Compound & Space group & Case & Theory & Remark & Result \\
\hline
diamond cubic Si & Fd-3m & Au on Si's site next to Ga on Si's site, net spin 2 μB at charge 0 and 1 μB at charge -1 & HSE06 hybrid DFT & the spin is unsure; from an extrapolated curve; such barriers missed their lab check, and real ones can be far lower & classical capture barrier from the configuration-coordinate curves (electron capture at charge 0) 0.21 eV; classical capture barrier from the configuration-coordinate curves (hole capture at charge -1) 0.65 eV \\
CO on a fluorinated rutile GeO2(110) slab with 5.6 terminal and 5.6 bridging F per square nanometre & - & coverage 0.93 per nm², intact & rev-vdW-DF2//r2SCAN+rVV10 & not checked against measurements; depends on the slab's thickness & adsorption energy (negative if bound) -0.14 eV \\
hydroxylated (101) face of α-cristobalite SiO2 with 4.9 OH nm⁻² present as single silanols & - & band of the bend of OH bonded to Si (mixed with the Si-O stretch of OH bonded to Si; motion of the slab's own bonds; 4 modes per cell) at the reacting site before the step O-H* + RuCpEt(CO)2 → O-Ru(C5H5)(CO)2* + C2H6, 1.6 nm² cell & rev-vdW-DF2 & not checked against measurements & infrared intensity (per cell, field normal to the surface) 44 km/mol \\
elementary step CH3CH2I* → CH2CH2I* + H* on C6H6-covered Mo(110) with 1.7 preadsorbed C6H6 per nm² & - & 1.75 nm² cell & RPBE//rev-vdW-DF2 & any barrier to entering the layer is left out; the saddle is mainly another motion than the bond's breaking; a reactant or product has no intact minimum; further bonds break past the saddle & energy of the transition state relative to the gas-phase reactant -0.09 eV \\
splitting in aqueous solution, by the F⁻ anion with the NH4⁺ cation, of the Si–N bond in the Si(OH)3-NHSi(OH)3 cluster used to model silicon nitride & - & 3 further explicit waters, etchant at 1 mol/L, its parts already together, associative path & LC-ωPBE-D3(BJ)/SMD//B3LYP-D4 & this method missed its lab check; ωB97M-V's Si-N barriers are far below those from measured etch rates & Gibbs energy barrier at 25 °C (largest rise from the reactants or any minimum reached first) 39.0 kJ/mol; log10 of the Eyring rate per bond in s⁻¹ (25 °C, 1 mol/L of preassociated etchant) 6.0 \\
protonolysis reaction TaI5(g) + CH3CH2OH(g) → Ta(CH3CH2O)I4(g) + HI(g) & - & - & ωB97X-D3(BJ) & - & reaction entropy at 298 K and 1 bar -5.5 J/(mol K); zero-point contribution to the reaction enthalpy -11.3 kJ/mol \\
a-InGaZnO (In:Ga:Zn = 5:1:6) & - & O vacancy holding one H (charge 0; as H on metal; the missing O was bonded to 2 In and 2 Zn; nearest metals Zn at 1.9 Å, In at 2.0 Å, In at 2.0 Å, Zn at 2.3 Å and Zn at 3.1 Å) & LAK on r2SCAN geometries & not checked against measurements; a learned potential made the glass; it may ionize in a larger cell; this form is never the stable one in HSE06 & standard deviation of the whole ESR pattern from In, Ga and H hyperfine splittings 253.4 mT; standard deviation of the whole ESR pattern from In, Ga and H hyperfine splittings (without the nucleus that adds most) 30.3 mT; participation ratio of the spin (as a share of a cell of about 160 atoms) 0.063 \\
single HfSe2 sheet on a polar monolayer In2Te3 substrate of the α-In2Se3 structure type & - & 2×2 on √3×√3 cells, rotated by 30°, the polar layer strained to fit, the polar layer's dipole away from HfSe2, which lies on its sixfold side & HSE06-D3(BJ) on r2SCAN+rVV10 geometries & not checked against measurements & electrostatic potential step (vacuum above minus below) -1.049 V \\
Si-terminated C49-TiSi2(021) slab with O in a subsurface interstitial position & - & axes a < c < b, the most weakly bound atom of an adsorbed layer of 9.8 O atoms/nm² (8 per cell), with the others left on the surface, most stable site up to 2.37 Å deep & rev-vdW-DF2 & this method missed its lab check on pure metals; the real surface would probably be partly covered by its own adatoms; the layer reconstructs the surface, and other reconstructions may be lower; a whole plane shifted sideways, so it may depend on the slab's size; metastable, as a structure with another adatom moved lies over 1 eV lower & energy relative to O on the surface 0.64 eV \\
amorphous HfO2 with 6.7 OH per nm² & - & O atom (in C4H10AlO; bonded to C and Al, and to Hf of the surface) of the adsorbed product of the step O-H* + AlMe2(OiPr) → O-AlMe(OiPr)* + CH4, coverage 0.84 per nm² & HSE06 ΔSCF on r2SCAN+rVV10 geometries & its lab check passed, but had no case like this; one small patch, and a learned potential made the glass; the product may have lower forms & core-level O 1s binding energy (from the vacuum level of the adsorbate-free surface, calibrated to one measured line) 536.29 eV; core-level O 1s binding-energy shift (relative to the substrate's own line) 1.94 eV \\
a-InGaZnO (In:Ga:Zn = 2:3:1) & - & O atom (bonded to 1 In and 2 Ga at 1.87 to 2.14 Å), defect-free, quenched sample 8 & HSE06 on r2SCAN geometries & such values missed their lab check; a learned potential made the glass & quadrupole coupling C_Q of ¹⁷O 5.86 MHz \\
the second transition state in the aqueous cleavage of the Si-H bond of Si(SiH3)2F-H (a cluster model of silicon) by water (helped by H3PO4) & - & 3 further explicit waters, etchant at 1 mol/L, associative path; at this point: H transfer & ωB97M-V/SMD//B3LYP-D4 & - & Si-H Wiberg bond order (bond to the leaving group) 0.80; intrinsic atomic orbital charge on the central Si 0.76 e; intrinsic atomic orbital charge on the leaving H -0.26 e \\
Ga_Si near the SiO2/Al0.25Ga0.75N polar-face interfaces & - & 2.3 Å into the amorphous SiO2 from interface 1, the metal face, (0001), of Al0.25Ga0.75N against SiO2, at a site bonded to 4 O & HSE06 hybrid DFT & one site in one model; shallow levels aren't counted & stable charge with the Fermi level at the VBM of Al0.25Ga0.75N 1 e; stable charge with the Fermi level at the CBM of Al0.25Ga0.75N -1 e \\
BAs & F-43m & Cd_B at the As core of the 90° Shockley partial dislocation, Burgers vector 1/6⟨112⟩, line along ⟨110⟩, glide plane (111), core structure: glide set, with the double-period reconstruction, one defect per 13.5 Å of line & r2SCAN meta-GGA & this method missed its lab check in Si; includes the potential of a charged line, which depends on the cell & binding energy to the dislocation (positive if they attract, Fermi level 0.11 eV above the valence band) 2.39 eV; binding energy to the dislocation (positive if they attract, Fermi level 0.54 eV above the valence band) 2.44 eV \\
originally bare MgO(100) in which 5.7 O per nm² were replaced by 2 Br apiece & - & removal of one surface atom as MgBr2(g), 1.41 nm² cell & rev-vdW-DF2//r2SCAN+rVV10 & not checked against measurements; a rebuilt layer, which a real surface needn't reach; an upper bound & removal energy (at the easiest site found, with any ligands taken from the surface) 2.47 eV \\
TiAlN2 & I4_1/amd & bound S–vacancy pair, with the vacancy on the Ti site,, S next to 2 N, one Al atom moved from its own site to a site of Ti & r2SCAN meta-GGA & rough, from a coarse k-mesh & relaxation volume 10.3 Å³ \\
w-AlN & - & (Zr_Al + Zr_Al) complex, charge -1, spin 1/2, about Cs symmetry, nucleus: N with 3 Al at 1.87 to 1.88 Å and 2 Zr at 2.17 to 2.62 Å, 2.62 Å from the atom with the most spin & PBEsol on HSE06 geometries & - & isotropic ¹⁴N hyperfine coupling a -1.73 MHz; axial ¹⁴N hyperfine coupling b (A∥ = a + 2b) 1.28 MHz; quadrupole coupling eQVzz/h of ¹⁴N -0.99 MHz; net spin on the atom (in its Voronoi cell) 0.041 electrons \\
PtF6/PtSi(011) (b < a < c setting, Si-terminated) with 2.5 H/nm² preadsorbed & - & 1.58 nm² cell & rev-vdW-DF2 & it may split as it lands & shortest bond from adsorbate F to surface Si 1.68 Å; longest Pt-F bond length within the adsorbate 2.23 Å \\
a free-standing (01-11) film of 6 cation layers cut from hexagonal (P-3m1) La2O3 & - & indexed on a 3.9 × 3.9 × 6.1 Å cell, at +2% biaxial strain, bare & r2SCAN+rVV10 & not checked against measurements; the k-mesh can miss a band edge & ionisation energy (mean of both faces) 4.95 eV; electron affinity (mean of both faces) 1.12 eV; computed band gap (counting any surface states) 3.83 eV \\
amorphous Ga-Zn oxide (Ga:Zn = 1:5) & - & Ga atom (bonded to 4 O at 1.79 to 1.90 Å), defect-free, quenched sample 4 & HSE06 on r2SCAN geometries & such values missed their lab check; a learned potential made the glass & quadrupole coupling C_Q of ⁷¹Ga -20.6 MHz \\
one Se atom on free-standing graphene with a four-atom hole (one C and its three neighbours) & - & - & RPBE-D3(0) on r2SCAN+rVV10 geometries & r2SCAN+rVV10 missed the one such barrier measured; bonds of the sheet break open; partly strain, at r2SCAN+rVV10's lattice constant & energy relative to the free atom (at the transition state for passing through) -2.15 eV \\
protonolysis reaction MoO2(CH3O)Cl(g) + CH3OH(g) → MoO2(CH3O)2(g) + HCl(g) & - & - & transition-state theory with Eckart tunneling on r2SCAN-D4//ωB97X-D3(BJ) & the same calculation in ωB97M-V missed its lab check on rates & log10 of the rate constant in cm³ molecule⁻¹ s⁻¹ (100 °C, high-pressure limit) -16.9; log10 of the rate constant in cm³ molecule⁻¹ s⁻¹ (200 °C, high-pressure limit) -16.5; log10 of the rate constant in cm³ molecule⁻¹ s⁻¹ (300 °C, high-pressure limit) -16.1; log10 of the rate constant in cm³ molecule⁻¹ s⁻¹ (400 °C, high-pressure limit) -15.9 \\
wurtzite ZnO with Ga on 12.5% of the cation sites and compensating vacancies on 6.25% of the cation sites & - & stress-free, one quasi-random Zn39Ga6O48 cell, single domain & HSE06 hybrid DFT & not checked against measurements & piezoelectric constant e33 1.16 C/m²; piezoelectric constant e31 -0.41 C/m²; piezoelectric constant e15 -0.38 C/m²; piezoelectric constant e31,f of a clamped film -0.96 C/m² \\
amorphous In-Ga oxide (In:Ga = 1:1) & - & O atom (of a hydroxyl; neighbours In at 2.11 Å (which has 5 O), In at 2.12 Å (6 O); H at 0.973 Å; 0.97 Å from the defect) at interstitial H (charge +1; as a hydroxyl; nearest metals In at 2.7 Å, In at 2.7 Å, In at 2.8 Å, Ga at 3.0 Å and Ga at 3.4 Å), 1 eV broadening, energy scale calibrated to ZnO's measured peak & LAK with a full core hole on r2SCAN geometries & such values missed their lab check; a learned potential made the glass & onset of the O K-edge absorption (where the cross-section reaches 0.25 Mb) 533.26 eV; centroid of the O K-edge absorption (over 528 to 548 eV) 539.48 eV; peak energy of the O K-edge absorption (1st of 3 peaks) 534.9 eV; peak energy of the O K-edge absorption (2nd of 3 peaks) 537.3 eV; peak energy of the O K-edge absorption (3rd of 3 peaks) 538.8 eV \\